First-principles data

Q: What does ωB97M-V//ωB97X-D3(BJ) give for gaseous TiF3(NMe3) (name: trifluoro(trimethylamine)titanium) (remark: not checked against measurements; the ion is at best metastable; a ground state's spin is unsure; spin-contaminated)?
A: The adiabatic electron affinity is -0.03 eV.

Q: What does ωB97M-V//r²SCAN+rVV10 give for an inhibitor layer of benzotriazole (bound by benzotriazole + OH* → C6H4N3* + H2O) on a-SiO₂ slab with 4.1 surface OH per nm² (A = 1.45 nm² per cell) (remark: r2SCAN+rVV10 missed its lab check on layers' densities and losses; one patch of a glass that a learned potential made; the full layer is unfavourable at 200 °C and 100 Pa; the slab has a lower form)?
A: The reaction energy per added molecule (from 1.4 to 2.1 per nm²) is 0.51 eV and the reaction energy per added molecule (from 2.1 to 2.8 per nm²) is 0.66 eV.

Task: estimate the B2GP-PLYP-D3(BJ)//ωB97X-D3(BJ) result for the gas-phase dissociative electron attachment e⁻ + Si(iPr)Cl2 → Si(iPr)Cl⁻ + Cl (remark: not checked against measurements).
Answer: thermochemical threshold energy at 0 K 2.50 eV

Task: estimate the ωB97X-D3(BJ) result for gaseous ZrF2(NMe2)2 (name: bis(dimethylamido)difluorozirconium).
Answer: Zr-F distance (center to ligand) 1.933 Å, shortest Zr-N distance (center to ligand) 2.010 Å, longest Zr-N distance (center to ligand) 2.017 Å, F-Zr-F angle 112 degrees, smallest F-Zr-N angle 107 degrees and largest F-Zr-N angle 111 degrees

Task: estimate the r²SCAN+rVV10 result for (Gd, Ta) co-doped monoclinic Hf₀.₅Zr₀.₅O₂ (P21/c) with 3.12% Gd and 3.12% Ta on the cation sites (fully relaxed, single Hf₁₅Zr₁₅GdTaO₆₄ SQS).
Answer: monoclinic angle 99.1 degrees and volume per cation site 34.73 Å³

Q: What does r²SCAN-D4//ωB97X-D3(BJ) give for the gas-phase dissociative ionization e⁻ + NiCl2(py) → NiCl2 + pyridine⁺ + 2 e⁻ (py: pyridine) (remark: not checked against measurements)?
A: The thermochemical threshold energy at 0 K is 10.19 eV.

Task: estimate the ωB97M-V//ωB97X-D3(BJ) result for the gas-phase dissociation MnI → Mn + I (remark: not checked against measurements; includes a large, rough spin-orbit shift).
Answer: bond dissociation energy at 0 K 1.97 eV

Q: What does r²SCAN+rVV10//rev-vdW-DF2 give for CHNH on Al-terminated θ-CuAl₂(001) (remark: the same calculation in rev-vdW-DF2 missed its lab check)?
A: The formation energy (against CH4(g), NH3(g) and H2(g)) is 1.00 eV.